Within r²SCAN+rVV10, LiOH [No. 129] is found to have a vibrational Helmholtz energy A$_{vib}$ at 50 K of 147 meV atom⁻¹, a vibrational Helmholtz energy A$_{vib}$ at 100 K of 146 meV atom⁻¹, a vibrational Helmholtz energy A$_{vib}$ at 200 K of 141 meV atom⁻¹, a vibrational Helmholtz energy A$_{vib}$ at 298 K of 129 meV atom⁻¹, a vibrational Helmholtz energy A$_{vib}$ at 600 K of 64 meV atom⁻¹ and a vibrational Helmholtz energy A$_{vib}$ at 1000 K of -70 meV atom⁻¹.
YbOBr [No. 129] was studied in r²SCAN+rVV10, where its vibrational Helmholtz energy A$_{vib}$ at 50 K equals 42 meV atom⁻¹, its vibrational Helmholtz energy A$_{vib}$ at 100 K equals 37 meV atom⁻¹, its vibrational Helmholtz energy A$_{vib}$ at 200 K equals 18 meV atom⁻¹, its vibrational Helmholtz energy A$_{vib}$ at 298 K equals -11 meV atom⁻¹, its vibrational Helmholtz energy A$_{vib}$ at 600 K equals -139 meV atom⁻¹ and its vibrational Helmholtz energy A$_{vib}$ at 1000 K equals -366 meV atom⁻¹.